Computed values

We ran AM05 on Fe$_\text{Co}$ in CoLa$_2$MgC (P4/mmm, no. 123) (1 in 6) and found that its density of states within about 0.4 eV of the Fermi level is 0.691 states/eV per atom.
We ran GAM on SnPtCa (P31m, no. 157) and found that its density of states within about 0.4 eV of the Fermi level is 0.483 states/eV per atom.
We ran r²SCAN+rVV10 on Ag$_\text{Au}$ in Au$_2$LaGe$_2$ (I4/mmm, no. 139) (1 in 10) and found that its density of states within about 0.4 eV of the Fermi level is 0.267 states/eV per atom.
We ran DFT (r2SCAN) on CaBa$_5$ (P4/mmm, no. 123) and found that its density of states within about 0.4 eV of the Fermi level is 1.428 states/eV per atom.
When Sc$_\text{Ti}$ in L12 Pd$_3$Ti (11.1% Sc) is calculated with hybrid DFT (HSE06) (remark: doubtful: the average over energy may be far from the value at the Fermi level itself, and can even change the other way), the density of states within about 0.4 eV of the Fermi level is 0.284 states/eV per atom.
We ran r²SCAN+SOC on Sc$_3$SiC (Pm-3m, no. 221) and found that its density of states within about 0.4 eV of the Fermi level is 0.423 states/eV per atom.
We ran r²SCAN+SOC on Sn$_\text{Zr}$ in Zr$_2$Hf$_3$C$_2$N$_3$ (C2/m, no. 12) (1 in 6) and found that its density of states within about 0.4 eV of the Fermi level is 0.230 states/eV per atom.
When a neutral Mg vacancy in MgAu5Al (P4/mmm) (28-atom cell) is calculated with rev-vdW-DF2, the density of states within about 0.4 eV of the Fermi level is 0.317 states/eV per atom.
We ran DFT (PBEsol) on V$_\text{Ga}^{0}$ (next to 10 Al and 2 Ga) in Al$_7$Ga$_5$ (C2/m, no. 12) (36-atom cell) and found that its density of states within about 0.4 eV of the Fermi level is 0.407 states/eV per atom.
We ran DFT (PBEsol) on a neutral Sr-on-Ti antisite in Sr3TaTi2O9 (P-3m1) (45-atom cell) and found that its density of states within about 0.4 eV of the Fermi level is 0.140 states/eV per atom.
When a neutral Ag vacancy (8-fold site) in Mg5Ag4Cu (P4/mmm) (40-atom cell) is calculated with DFT (r2SCAN), the density of states within about 0.4 eV of the Fermi level is 0.278 states/eV per atom.
When Cu$_3$Sb (Pm-3m, no. 221) is calculated with DFT (LDA), the density of states within about 0.4 eV of the Fermi level is 0.286 states/eV per atom.
When Al substituting for Zn in RhPt2Zn4 (I4/mmm) (12.5% Al) is calculated with hybrid DFT (HSE06), the density of states within about 0.4 eV of the Fermi level is 0.225 states/eV per atom.
When GaCu$_2$La$_2$ (P4/mbm, no. 127) is calculated with HSE12, the density of states within about 0.4 eV of the Fermi level is 0.535 states/eV per atom.
We ran hybrid DFT (HSE06) on Au$_\text{i}^{0}$ in AlAuCa (Pnma, no. 62) (24-atom cell) and found that its density of states within about 0.4 eV of the Fermi level is 0.354 states/eV per atom.
We ran hybrid DFT (HSE06) on Nb$_2$Ta$_5$C$_7$ (R-3m, no. 166) and found that its density of states within about 0.4 eV of the Fermi level is 0.276 states/eV per atom.
We ran hybrid DFT (HSE06) on Ga$_\text{Sb}$ in Pd$_2$ZrSb (P6$_3$/mmc, no. 194) (1 in 8) and found that its density of states within about 0.4 eV of the Fermi level is 0.416 states/eV per atom.
We ran r²SCAN-L on SrCaSi4 (P-3m1) and found that its density of states within about 0.4 eV of the Fermi level is 0.164 states/eV per atom.
We ran DFT (LDA) on La2AsTe (Pmmn) and found that its density of states within about 0.4 eV of the Fermi level is 0.481 states/eV per atom.
We ran DFT (PBEsol) on N$_\text{i}^{0}$ in VNb$_2$CN$_2$ (P3m1, no. 156) (48-atom cell) and found that its density of states within about 0.4 eV of the Fermi level is 0.414 states/eV per atom.
When Ga$_\text{Sn}$ in SnIrZr (P-62c, no. 190) (1 in 12) is calculated with hybrid DFT (HSE06), the density of states within about 0.4 eV of the Fermi level is 0.252 states/eV per atom.
We ran HISS on V$_\text{Ir}^{0}$ (12-fold site) in Ir$_6$YGe$_3$Si (P-6m2, no. 187) (33-atom cell) and found that its density of states within about 0.4 eV of the Fermi level is 0.233 states/eV per atom.
When Ti$_3$B$_2$ (P4/mbm, no. 127) is calculated with GAM, the density of states within about 0.4 eV of the Fermi level is 0.880 states/eV per atom.
When V$_2$ZrN (P4/nmm, no. 129) is calculated with SG4, the density of states within about 0.4 eV of the Fermi level is 0.828 states/eV per atom.